Relaxed structures from a DFT study of Si on Hf's site near the interface of HfO2/SiO2 on Si(001)

They can include metastable forms and reference structures, such as a clean host or a free molecule. Learned potentials proposed many of the starting structures, and made any amorphous part.

A periodic cell (H4Hf32O130Si123, charge -2), relaxed in r2SCAN:
289
Lattice="10.8885 0 0 0 10.8885 0 1.0762 -0.3654 37.9438" pbc="T T T"
O 2.971 2.743 0.159
O 8.41 8.108 0.164
Si 4.162 3.853 0.31
Si 9.549 9.269 0.259
Si 2.071 7.038 0.41
Si 4.173 9.368 0.438
Si 1.71 1.752 0.461
Si 7.606 1.752 0.514
Si 7.275 6.988 0.495
Si 9.266 3.546 0.618
Si 2.907 0.041 1.633
Si 5.781 2.741 1.64
Si 0.314 8.146 1.558
Si 8.563 0.006 1.714
Si 3.118 5.453 1.732
Si 8.374 5.372 1.775
Si 5.712 8.192 1.761
Si 0.187 2.754 1.881
Si 4.356 1.369 2.986
Si 9.844 6.783 2.998
Si 1.596 9.529 3.015
Si 1.64 4.157 3.09
Si 4.414 6.801 3.146
Si 7.111 9.57 3.062
Si 9.854 1.282 3.206
Si 7.003 4.087 3.152
Si 5.699 0.019 4.394
Si 3 2.726 4.379
Si 8.416 2.697 4.434
Si 0.276 5.486 4.443
Si 2.975 8.183 4.389
Si 8.469 8.15 4.373
Si 5.71 5.447 4.528
Si 0.319 10.822 4.504
Si 1.669 1.363 5.793
Si 7.046 1.361 5.788
Si 4.312 4.07 5.808
Si 9.792 4.081 5.776
Si 1.626 6.842 5.787
Si 7.116 6.821 5.806
Si 4.343 9.534 5.77
Si 9.794 9.482 5.804
Si 8.415 -0.015 7.106
Si 0.267 2.716 7.123
Si 5.692 2.717 7.135
Si 2.962 5.46 7.125
Si 5.712 8.174 7.129
Si 3.005 0.005 7.158
Si 8.446 5.434 7.157
Si 0.259 8.145 7.165
Si 4.361 1.371 8.522
Si 9.763 1.352 8.471
Si 1.607 4.105 8.485
Si 7.046 4.072 8.496
Si 4.336 6.8 8.489
Si 9.788 6.795 8.535
Si 1.618 9.518 8.501
Si 7.073 9.535 8.495
Si 11.096 -0.032 9.817
Si 8.388 2.693 9.837
Si 2.993 2.772 9.82
Si 5.685 5.432 9.848
Si 2.992 8.165 9.847
Si 5.732 0.006 9.854
Si 11.136 5.426 9.871
Si 8.406 8.165 9.86
Si 1.598 1.371 11.063
Si 9.717 4.071 11.185
Si 1.618 6.805 11.207
Si 7.023 6.806 11.208
Si 4.388 9.522 11.191
Si 7.061 1.345 11.273
Si 4.349 4.091 11.262
Si 9.737 9.525 11.254
Si 2.996 0.072 12.384
Si 11.089 2.64 12.41
Si 8.366 5.447 12.547
Si 5.702 2.712 12.636
Si 2.991 5.497 12.591
Si 5.702 8.163 12.61
Si 11.133 8.156 12.56
Si 8.356 -0.057 12.675
Si 1.547 4.027 13.7
Si 1.689 9.593 13.728
Si 4.296 1.306 13.921
Si 9.804 1.314 13.906
Si 9.747 6.801 13.917
Si 7.031 4.115 14.002
Si 4.266 6.915 14.034
Si 7.017 9.464 14.133
Si 0.565 0.163 15.137
Si 2.627 2.495 15.053
Si 10.947 5.165 15.055
Si 8.74 2.962 15.155
Si 3.29 8.768 15.212
Si 5.108 10.385 15.216
Si 5.856 5.75 15.289
Si 8.24 7.828 15.431
O 1.58 1.36 15.603
O 9.858 4.066 15.68
O 7.064 6.744 15.771
H 0.841 5.79 16.147
O 3.028 3.294 16.419
O 8.16 2.187 16.482
O 11.192 10.232 16.547
H 5.394 -0.076 16.619
O 5.104 5.381 16.699
O 2.494 8.651 16.691
O 8.902 8.102 16.928
Si 1.273 9.351 17.522
O 6.428 3.51 17.891
Si 7.824 2.694 17.976
Si 2.542 3.365 17.956
O 9.993 5.91 17.983
O 1.023 3.975 18.085
Si 5.274 4.622 18.101
Si 9.764 7.505 18.17
O 11.21 8.232 18.215
O 9.173 3.464 18.495
O 2.596 1.899 18.612
O 3.785 4.198 18.627
Si 10.45 4.489 18.635
O 1.923 10.253 18.705
O 7.428 1.457 18.916
O 5.901 5.54 19.285
Si 2.002 0.743 19.557
O 8.968 7.746 19.601
O 11.381 1.224 19.95
O 6.595 10.053 19.952
Si 7.453 0.533 20.225
O 10.652 4.737 20.215
O 9.04 0.242 20.474
Si 6.313 5.165 20.807
O 2.861 0.576 20.908
Si 10.294 1.02 21.103
O 7.752 4.504 21.098
Si 9.13 7.987 21.198
Hf 5.913 8.778 21.274
O 5.2 4.141 21.437
O 6.304 6.646 21.494
O 6.959 1.227 21.589
O 10.303 8.936 21.584
O 3.17 5.731 21.665
Hf 9.65 4.462 21.825
O 9.963 2.424 21.917
O 4.053 8.209 21.87
O 7.779 8.565 22.019
O 9.23 6.578 22.057
O 2.745 3.142 22.173
Si 3.809 4.344 22.204
O 1.458 7.666 22.164
O 10.872 0.251 22.417
Si 2.924 7.158 22.366
O 5.338 10.239 22.526
Hf 3.041 1.053 22.833
O 11.207 4.853 23.15
Hf 11.493 9.205 23.146
Hf 7.501 6.663 23.323
O 2.478 9.94 23.256
Hf 6.495 0.84 23.483
O 4.846 1.973 23.524
O 1.442 1.824 23.742
O 6.353 5.049 23.788
O 3.758 4.571 23.866
O 8.761 4.883 23.95
Hf 10.316 1.49 24.034
O 8.308 1.963 23.967
O 3.265 7.173 24.036
O 5.795 7.636 24.01
Hf 4.325 9.181 24.071
Hf 1.747 3.826 24.157
O 11.386 7.801 24.672
Hf 10.347 6.027 24.76
O 8.655 7.452 24.798
O 10.603 10.567 24.844
Hf 7.343 3.617 24.908
O 6.027 10.172 24.867
O 3.533 0.4 24.994
Hf 4.938 5.956 24.997
O 10.869 3.113 25.245
O 6.461 1.706 25.489
O 1.294 5.463 25.478
Hf 4.409 2.231 25.638
O 5.478 4.056 25.924
O 2.57 3.053 25.951
Hf 2.073 7.298 26.05
O 3.607 8.777 25.971
O 6.582 6.358 26.314
O 8.406 9.881 26.403
O 3.665 6.013 26.544
Hf 6.586 -0.224 26.719
O 9.812 6.107 26.691
O 7.909 3.89 26.758
Hf 8.196 7.702 26.785
O 1.209 9.15 26.862
Hf 10.341 10.322 26.881
Hf 2.91 10.497 26.861
O 9.808 1.432 26.973
O 1.325 0.797 27.094
Hf 0.826 2.726 27.094
O 4.615 0.859 27.265
O 6.415 8.834 27.573
O 9.9 8.354 27.82
Hf 6.377 5.011 27.876
O 7.067 1.205 28.108
Hf 8.637 2.55 28.108
O 1.789 6.833 28.076
O 10.267 3.857 28.19
O 2.042 3.608 28.506
O 4.796 3.703 28.47
Hf 3.269 5.3 28.53
O 7.992 6.278 28.508
Hf 9.89 5.808 28.723
O 2.819 9.591 28.734
O 5.104 6.393 28.852
Hf 0.848 8.551 28.951
O 10.453 10.455 29.141
Hf 5.378 1.755 29.181
O 7.314 3.691 29.297
Hf 5.633 8.378 29.411
O 3.5 1.401 29.673
O 5.263 10.5 29.686
O 11.5 1.75 29.991
O 8.984 1.778 29.989
O 10.87 7.052 30.011
Si 10.26 0.756 30.271
Hf 2.228 2.784 30.43
O 2.82 5.098 30.42
O 7.274 8.258 30.373
Hf 3.315 10.255 30.559
O 9.646 4.556 30.791
O 1.391 9.179 30.83
O 4.33 8.458 30.939
O 5.844 2.516 31.166
Hf 7.887 3.376 31.23
O 2.362 0.898 31.744
O 9.931 0.224 31.807
O 1.139 3.708 31.927
Si 7.757 8.493 31.896
O 7.128 5.032 31.994
O 3.6 3.373 32.096
Si 10.633 4.519 32.079
Hf 11.264 7.929 32.112
O 9.246 7.99 32.103
O 7.561 10.062 32.252
O 2.461 7.223 32.396
O 7.957 1.85 32.482
Hf 2.603 5.2 32.506
Si 4.962 2.651 32.555
O 11.264 5.916 32.564
Si 8.542 0.38 32.727
O 6.605 7.667 32.803
O 3.451 9.87 32.881
O 4.838 5.971 32.971
Hf 4.148 7.971 33.034
Si 3.064 0.526 33.145
O 4.559 1.196 33.142
Si 6.483 5.999 33.096
O 9.842 3.709 33.235
O 5.595 3.44 33.845
O 11.218 8.816 33.885
O 8.571 0.25 34.364
O 2.128 0.83 34.395
O 2.491 5.213 34.461
O 7.354 5.831 34.46
Si 10.143 3.533 34.857
O 3.545 7.602 34.895
O 11.667 2.946 35.138
O 9.329 7.53 35.211
Si 10.822 8.214 35.332
O 6.399 1.62 35.434
O 3.654 2.619 35.373
O 8.947 2.602 35.378
Si 5.29 2.845 35.368
O 9.79 5.003 35.431
Si 8.011 1.288 35.502
Si 2.123 2.023 35.498
Si 8.591 6.114 35.497
Si 2.511 6.474 35.474
O 1.015 7.063 35.661
O 10.876 9.26 36.6
O 5.613 3.798 36.651
O 1.995 1.314 36.946
O 2.864 5.892 36.947
O 8.299 0.717 36.982
O 7.888 6.08 36.957
H 5.893 9.576 37.166
H 10.868 3.611 37.252
O 4.174 7.862 37.894

A periodic cell (H4Hf32O130Si123), relaxed in r2SCAN:
289
Lattice="10.8885 0 0 0 10.8885 0 1.0762 -0.3654 37.9438" pbc="T T T"
O 2.947 2.72 0.144
O 8.374 8.088 0.189
Si 4.127 3.842 0.284
Si 2.034 6.998 0.344
Si 9.514 9.246 0.276
Si 1.67 1.741 0.409
Si 4.135 9.34 0.379
Si 7.578 1.756 0.454
Si 7.26 6.938 0.472
Si 9.246 3.548 0.551
Si 0.293 8.111 1.532
Si 2.876 0.02 1.58
Si 5.756 2.728 1.605
Si 8.517 0.005 1.681
Si 3.078 5.436 1.7
Si 5.676 8.163 1.707
Si 0.151 2.745 1.834
Si 8.364 5.344 1.764
Si 4.327 1.347 2.939
Si 9.827 6.761 2.978
Si 1.576 9.507 2.976
Si 7.069 9.551 3.014
Si 1.605 4.138 3.053
Si 6.982 4.061 3.124
Si 4.383 6.785 3.105
Si 9.82 1.276 3.166
Si 2.974 2.708 4.344
Si 8.438 8.14 4.34
Si 5.668 -0.001 4.363
Si 8.393 2.68 4.426
Si 0.255 5.465 4.427
Si 2.954 8.168 4.369
Si 5.687 5.431 4.496
Si 0.29 10.81 4.464
Si 4.321 9.521 5.748
Si 1.642 1.347 5.761
Si 7.016 1.338 5.764
Si 4.288 4.056 5.776
Si 9.771 4.068 5.762
Si 1.604 6.826 5.767
Si 7.09 6.808 5.776
Si 9.766 9.473 5.771
Si 2.98 -0.005 7.142
Si 8.393 -0.03 7.097
Si 0.25 2.701 7.115
Si 5.667 2.706 7.12
Si 2.944 5.446 7.115
Si 8.422 5.427 7.145
Si 0.234 8.137 7.146
Si 5.694 8.162 7.118
Si 9.745 1.338 8.462
Si 4.338 1.36 8.509
Si 1.591 4.093 8.477
Si 7.024 4.062 8.483
Si 4.321 6.787 8.479
Si 9.769 6.787 8.523
Si 1.594 9.509 8.486
Si 7.054 9.522 8.489
Si 11.079 -0.043 9.823
Si 8.37 2.685 9.839
Si 2.977 2.762 9.829
Si 2.971 8.158 9.845
Si 5.715 0.002 9.853
Si 5.67 5.423 9.852
Si 11.12 5.42 9.871
Si 8.39 8.154 9.869
Si 1.578 1.363 11.072
Si 9.701 4.065 11.188
Si 1.601 6.799 11.209
Si 7.006 6.796 11.217
Si 4.369 9.52 11.188
Si 7.043 1.339 11.277
Si 4.334 4.085 11.268
Si 9.725 9.516 11.262
Si 2.982 0.067 12.403
Si 11.072 2.638 12.434
Si 8.353 5.44 12.574
Si 2.977 5.494 12.603
Si 11.123 8.149 12.577
Si 5.69 8.164 12.622
Si 8.342 -0.058 12.691
Si 5.692 2.708 12.655
Si 1.535 4.026 13.716
Si 1.677 9.588 13.745
Si 4.289 1.299 13.937
Si 9.787 1.311 13.931
Si 9.739 6.797 13.937
Si 7.021 4.104 14.031
Si 4.259 6.909 14.043
Si 7.006 9.465 14.148
Si 2.624 2.499 15.073
Si 10.94 5.163 15.082
Si 0.559 0.164 15.159
Si 8.727 2.949 15.204
Si 3.283 8.762 15.231
Si 5.103 10.385 15.244
Si 5.849 5.752 15.307
Si 8.237 7.833 15.458
O 1.574 1.363 15.61
O 9.849 4.062 15.693
O 7.061 6.745 15.775
H 0.839 5.792 16.166
O 3.029 3.311 16.423
O 8.163 2.178 16.535
H 5.386 -0.075 16.645
O 11.191 10.23 16.56
O 5.083 5.398 16.704
O 2.492 8.65 16.7
O 8.899 8.115 16.945
Si 1.276 9.355 17.54
O 6.437 3.549 17.885
Si 7.824 2.722 18.022
Si 2.548 3.387 17.965
O 9.987 5.928 17.988
O 1.027 3.994 18.078
Si 5.275 4.65 18.114
Si 9.765 7.522 18.193
O 11.216 8.238 18.227
O 9.184 3.486 18.514
O 2.607 1.914 18.604
O 3.789 4.216 18.636
Si 10.46 4.512 18.645
O 1.936 10.266 18.705
O 7.408 1.525 19.003
O 5.906 5.586 19.276
Si 2.005 0.762 19.545
O 8.986 7.788 19.622
O 11.379 1.244 19.918
O 6.572 10.114 20.028
O 10.684 4.768 20.216
Si 7.447 0.582 20.302
O 9.037 0.273 20.514
Si 6.333 5.219 20.797
O 2.863 0.597 20.901
Si 10.318 1.044 21.094
O 7.773 4.551 21.068
Si 9.15 8.032 21.221
O 5.22 4.19 21.422
Hf 5.919 8.831 21.355
O 6.331 6.697 21.488
O 10.316 8.987 21.621
O 6.973 1.256 21.685
O 3.177 5.789 21.653
Hf 9.658 4.498 21.814
O 4.054 8.263 21.82
O 9.981 2.448 21.915
O 9.262 6.611 22.06
O 7.806 8.604 22.05
O 2.791 3.17 22.158
Si 3.825 4.399 22.174
O 1.474 7.717 22.186
O 10.962 0.303 22.395
Si 2.949 7.219 22.36
O 5.302 10.311 22.63
Hf 3.083 1.064 22.805
O 11.241 4.856 23.125
Hf 11.527 9.252 23.166
Hf 7.526 6.693 23.321
O 2.528 9.984 23.315
Hf 6.495 0.874 23.58
O 4.81 1.978 23.629
O 1.534 1.855 23.76
O 3.769 4.64 23.831
O 6.39 5.076 23.767
O 8.795 4.907 23.923
Hf 10.365 1.566 23.984
O 8.345 1.985 24.018
O 3.298 7.248 24.04
O 5.81 7.693 23.986
Hf 1.789 3.875 24.138
Hf 4.354 9.231 24.175
Hf 10.372 6.07 24.717
O 11.42 7.866 24.702
O 10.629 -0.225 24.839
O 8.7 7.509 24.76
Hf 7.411 3.655 24.945
Hf 4.961 5.979 24.958
O 6.108 10.192 24.964
O 3.567 0.404 25.141
O 10.925 3.136 25.226
O 1.327 5.499 25.444
O 6.492 1.735 25.551
Hf 4.472 2.234 25.778
O 5.517 4.078 25.868
O 2.635 3.115 25.956
Hf 2.097 7.31 26.055
O 3.638 8.803 26.071
O 6.653 6.344 26.233
O 3.705 6.046 26.522
O 9.759 6.026 26.585
O 8.539 9.834 26.558
Hf 6.696 -0.259 26.841
O 7.952 3.854 26.798
Hf 8.258 7.62 26.762
O 1.218 9.173 26.929
Hf 10.438 10.462 26.87
Hf 2.963 10.501 26.993
O 1.422 0.853 27.134
O 9.928 1.51 27.069
Hf 0.862 2.795 27.085
O 4.688 0.861 27.353
O 6.486 8.765 27.569
Hf 6.41 4.979 27.795
O 1.767 6.779 28.047
O 9.962 7.977 27.993
O 7.194 1.194 28.167
O 10.367 3.95 28.179
Hf 8.75 2.594 28.3
O 4.772 3.627 28.269
Hf 3.267 5.274 28.517
O 7.985 6.216 28.467
O 2.076 3.522 28.646
Hf 9.926 5.906 28.74
O 5.149 6.318 28.775
O 2.723 9.642 28.933
Hf 0.824 8.49 28.972
O 10.396 10.28 29.027
Hf 5.538 1.963 29.16
O 7.135 3.625 29.28
Hf 5.736 8.211 29.395
O 5.414 10.373 29.6
O 3.722 1.422 29.775
O 11.559 1.343 30.117
O 9.044 2.157 30.154
O 11.029 7.03 30.153
O 3.047 5.435 30.397
O 7.336 8.093 30.415
Si 10.772 -0.004 30.524
Hf 2.172 2.525 30.478
Hf 3.674 10.291 30.558
O 9.533 4.803 30.705
O 4.393 8.383 30.89
O 11.729 9.525 30.92
O 5.81 2.623 31.187
Hf 7.89 3.342 31.269
O 1.082 3.884 31.558
O 9.789 0.083 31.82
O 2.449 0.793 31.764
Si 10.565 4.613 31.923
O 7.127 5.081 31.992
Si 7.68 8.436 31.952
O 3.479 3.362 32.074
Hf 11.157 7.923 32.207
O 9.168 7.962 32.243
O 7.415 10.013 32.207
O 2.374 7.338 32.35
Hf 2.534 5.268 32.364
O 7.823 1.792 32.519
Si 4.9 2.737 32.545
O 11.206 5.911 32.633
Si 8.402 0.319 32.703
O 4.776 5.943 32.93
O 6.51 7.656 32.858
O 3.667 9.876 32.86
O 9.847 3.64 33.027
Hf 4.138 7.924 33.026
O 4.593 1.264 33.149
Si 6.425 5.966 33.098
Si 3.166 0.488 33.169
O 5.524 3.527 33.838
O 11.183 8.835 33.955
O 8.445 0.154 34.34
O 2.457 5.234 34.349
O 2.186 0.757 34.393
O 7.278 5.824 34.485
Si 10.119 3.481 34.673
O 3.508 7.59 34.874
O 11.642 2.894 34.992
O 8.941 2.542 35.212
O 9.307 7.488 35.246
Si 5.245 2.883 35.341
O 9.757 4.945 35.254
Si 7.956 1.274 35.426
O 6.357 1.665 35.401
Si 2.098 2.006 35.438
O 3.611 2.639 35.352
Si 2.478 6.439 35.418
Si 10.791 8.185 35.375
Si 8.57 6.058 35.454
O 11.879 7.033 35.681
O 5.564 3.818 36.64
O 10.848 9.24 36.633
O 8.264 0.752 36.925
O 1.938 1.34 36.906
O 2.854 5.837 36.887
O 7.943 5.963 36.95
H 5.855 9.546 37.108
H 10.834 3.625 37.181
O 4.131 7.834 37.853

A periodic cell (H4Hf32O130Si123, charge -1, net moment 1 μB), relaxed in r2SCAN:
289
Lattice="10.8885 0 0 0 10.8885 0 1.0762 -0.3654 37.9438" pbc="T T T"
O 2.976 2.747 0.155
O 8.414 8.113 0.16
Si 4.168 3.856 0.303
Si 9.553 9.274 0.252
Si 2.074 7.041 0.403
Si 4.176 9.372 0.424
Si 1.714 1.757 0.454
Si 7.612 1.758 0.506
Si 7.28 6.991 0.487
Si 9.272 3.555 0.604
Si 2.912 0.045 1.623
Si 5.786 2.745 1.634
Si 0.319 8.15 1.552
Si 8.568 0.011 1.707
Si 3.123 5.457 1.725
Si 8.382 5.376 1.768
Si 5.715 8.197 1.75
Si 0.19 2.762 1.873
Si 4.36 1.372 2.977
Si 9.849 6.788 2.991
Si 1.602 9.534 3.008
Si 7.011 4.091 3.144
Si 1.645 4.162 3.082
Si 4.42 6.806 3.136
Si 7.113 9.575 3.052
Si 9.859 1.289 3.198
Si 5.703 0.023 4.389
Si 3.005 2.731 4.373
Si 8.422 2.702 4.434
Si 0.282 5.491 4.439
Si 2.981 8.188 4.386
Si 8.472 8.157 4.367
Si 5.717 5.451 4.522
Si 0.324 10.829 4.498
Si 1.674 1.368 5.788
Si 7.05 1.366 5.784
Si 4.317 4.076 5.802
Si 9.798 4.088 5.773
Si 1.631 6.847 5.784
Si 7.121 6.826 5.801
Si 4.348 9.54 5.766
Si 9.798 9.489 5.798
Si 8.42 -0.01 7.106
Si 0.273 2.721 7.124
Si 5.696 2.723 7.134
Si 2.967 5.465 7.125
Si 5.717 8.179 7.128
Si 3.009 0.011 7.157
Si 8.451 5.441 7.156
Si 0.263 8.153 7.163
Si 4.365 1.377 8.521
Si 9.768 1.357 8.471
Si 1.613 4.111 8.485
Si 7.05 4.079 8.495
Si 4.342 6.806 8.489
Si 9.793 6.803 8.534
Si 1.622 9.525 8.5
Si 7.078 9.541 8.495
Si 11.101 -0.026 9.821
Si 8.393 2.7 9.84
Si 2.999 2.778 9.824
Si 2.995 8.172 9.849
Si 5.737 0.013 9.856
Si 5.691 5.438 9.851
Si 11.142 5.433 9.872
Si 8.411 8.171 9.863
Si 1.603 1.378 11.067
Si 9.722 4.079 11.186
Si 1.622 6.812 11.21
Si 7.027 6.814 11.211
Si 4.392 9.53 11.192
Si 7.064 1.352 11.275
Si 4.354 4.098 11.265
Si 9.742 9.532 11.257
Si 3.002 0.079 12.391
Si 11.094 2.649 12.417
Si 5.707 2.718 12.642
Si 2.995 5.503 12.596
Si 8.373 5.456 12.553
Si 5.707 8.171 12.616
Si 11.139 8.162 12.565
Si 8.36 -0.049 12.681
Si 1.552 4.034 13.708
Si 1.694 9.6 13.732
Si 4.303 1.312 13.929
Si 9.807 1.323 13.911
Si 9.752 6.809 13.925
Si 7.037 4.122 14.004
Si 4.272 6.919 14.039
Si 7.02 9.474 14.139
Si 0.569 0.171 15.14
Si 2.632 2.501 15.061
Si 10.953 5.174 15.064
Si 8.745 2.971 15.162
Si 3.294 8.772 15.217
Si 5.112 10.392 15.228
Si 5.863 5.755 15.294
Si 8.243 7.837 15.438
O 1.585 1.366 15.61
O 9.863 4.075 15.687
O 7.069 6.752 15.775
H 0.845 5.8 16.157
O 3.033 3.302 16.425
O 8.16 2.199 16.487
O 11.191 10.234 16.545
H 5.397 -0.07 16.63
O 5.114 5.379 16.702
O 2.495 8.653 16.692
O 8.901 8.113 16.936
Si 1.272 9.354 17.52
O 6.425 3.504 17.915
Si 7.829 2.701 17.982
Si 2.545 3.379 17.96
O 9.99 5.92 17.992
O 1.025 3.987 18.086
Si 5.278 4.626 18.108
Si 9.764 7.516 18.176
O 11.211 8.24 18.221
O 9.175 3.474 18.501
O 2.596 1.912 18.619
O 3.786 4.21 18.634
Si 10.452 4.498 18.636
O 1.923 10.261 18.699
O 7.453 1.455 18.92
O 5.907 5.55 19.288
Si 1.992 0.751 19.545
O 8.971 7.764 19.609
O 11.37 1.23 19.94
O 6.599 10.064 19.964
Si 7.452 0.547 20.237
O 10.66 4.743 20.217
O 9.031 0.253 20.524
Si 6.32 5.17 20.807
O 2.848 0.575 20.902
Si 10.304 1.031 21.111
O 7.759 4.509 21.105
Si 9.13 7.998 21.206
Hf 5.92 8.779 21.273
O 5.204 4.146 21.436
O 6.31 6.651 21.498
O 6.932 1.251 21.59
O 10.295 8.951 21.608
O 3.169 5.741 21.65
Hf 9.656 4.475 21.823
O 9.979 2.433 21.934
O 4.062 8.215 21.884
O 7.778 8.573 22.031
O 9.23 6.586 22.058
O 2.746 3.148 22.169
Si 3.809 4.354 22.189
O 1.463 7.679 22.162
O 10.914 0.267 22.415
Si 2.927 7.162 22.363
O 5.332 10.25 22.529
Hf 3.025 1.046 22.812
O 11.214 4.877 23.153
Hf 11.498 9.209 23.155
Hf 7.511 6.665 23.328
O 2.489 9.944 23.267
Hf 6.474 0.851 23.479
O 4.806 1.964 23.547
O 1.463 1.839 23.75
O 3.755 4.586 23.849
O 6.367 5.046 23.782
Hf 10.326 1.498 24.032
O 8.31 1.957 23.968
O 8.774 4.886 23.96
O 3.27 7.172 24.035
O 5.804 7.635 24.018
Hf 1.747 3.851 24.144
Hf 4.336 9.17 24.065
O 11.397 7.796 24.678
Hf 10.35 6.029 24.784
O 8.667 7.448 24.81
O 10.613 10.57 24.835
Hf 7.362 3.621 24.909
O 6.029 10.181 24.861
O 3.526 0.412 25.02
Hf 4.949 5.947 24.99
O 10.882 3.124 25.236
O 6.467 1.703 25.489
O 1.304 5.459 25.491
Hf 4.435 2.219 25.685
O 2.598 3.044 25.92
O 5.486 4.04 25.901
Hf 2.092 7.296 26.047
O 3.621 8.782 25.968
O 6.595 6.343 26.314
O 8.416 9.887 26.384
O 3.68 6.003 26.535
Hf 6.618 -0.229 26.712
O 9.822 6.106 26.72
O 7.918 3.881 26.762
Hf 8.208 7.696 26.796
O 1.222 9.15 26.857
Hf 10.353 10.324 26.876
Hf 2.908 10.486 26.869
O 9.815 1.435 26.954
O 1.334 0.798 27.089
Hf 0.838 2.728 27.082
O 4.611 0.858 27.274
O 6.42 8.839 27.568
O 9.905 8.386 27.803
Hf 6.392 5.005 27.884
O 7.068 1.199 28.107
Hf 8.648 2.537 28.112
O 1.83 6.844 28.076
O 10.282 3.837 28.186
O 4.824 3.672 28.449
O 2.064 3.598 28.486
Hf 3.279 5.298 28.525
O 7.99 6.288 28.515
O 2.833 9.587 28.734
Hf 9.875 5.769 28.757
O 5.112 6.38 28.852
Hf 0.852 8.542 28.944
O 10.469 10.46 29.135
Hf 5.389 1.732 29.211
O 7.352 3.704 29.302
Hf 5.636 8.371 29.411
O 3.507 1.396 29.679
O 5.272 10.499 29.694
O 8.992 1.769 29.991
O 11.506 1.755 29.991
O 10.874 7.037 29.986
Si 10.273 0.753 30.273
Hf 2.236 2.785 30.428
O 2.823 5.083 30.409
O 7.278 8.255 30.367
Hf 3.315 10.249 30.567
O 9.666 4.557 30.779
O 1.394 9.171 30.821
O 4.337 8.453 30.935
O 5.861 2.511 31.166
Hf 7.907 3.372 31.243
O 2.364 0.896 31.743
O 9.944 0.217 31.806
O 1.153 3.706 31.93
Si 7.764 8.485 31.892
O 7.138 5.028 31.991
O 3.615 3.371 32.086
Si 10.649 4.519 32.074
Hf 11.271 7.929 32.117
O 9.255 7.978 32.088
O 7.573 10.053 32.248
O 2.473 7.221 32.391
O 7.966 1.839 32.482
Hf 2.623 5.199 32.506
Si 4.972 2.647 32.554
O 11.274 5.917 32.558
Si 8.553 0.37 32.728
O 6.61 7.661 32.796
O 3.453 9.867 32.872
O 4.843 5.966 32.963
Hf 4.158 7.97 33.037
Si 3.068 0.524 33.143
O 4.565 1.19 33.134
Si 6.488 5.994 33.092
O 9.839 3.707 33.216
O 5.605 3.437 33.841
O 11.222 8.818 33.88
O 8.577 0.241 34.363
O 2.135 0.825 34.395
O 2.495 5.211 34.456
O 7.356 5.828 34.457
Si 10.144 3.529 34.843
O 3.552 7.598 34.891
O 11.669 2.944 35.121
O 9.335 7.529 35.203
Si 10.825 8.215 35.329
O 6.402 1.616 35.429
O 3.658 2.62 35.364
O 8.947 2.601 35.362
Si 5.295 2.843 35.364
O 9.796 5.001 35.413
Si 8.015 1.284 35.495
Si 2.126 2.025 35.491
Si 8.597 6.113 35.489
Si 2.514 6.472 35.471
O 1.02 7.064 35.654
O 5.619 3.798 36.645
O 10.881 9.263 36.594
O 1.995 1.323 36.941
O 2.866 5.89 36.943
O 8.306 0.721 36.977
O 7.899 6.077 36.951
H 10.875 3.618 37.238
H 5.894 9.579 37.151
O 4.175 7.865 37.885
